DFT results

| Crystal | Symmetry | Method | Remark | Result |
|---|---|---|---|---|
| monoclinic Co$_4$IrRu | C2/m | SevenNet-l3i5 (machine-learned potential) | without LO-TO splitting | maximum zone-center phonon frequency (no LO-TO splitting) 412 1/cm |
| hexagonal MgCa$_5$Se$_6$ | P$\bar{6}$2m | DFT-HSE06 | - | computed E$_g$ (direct) 3.200 eV |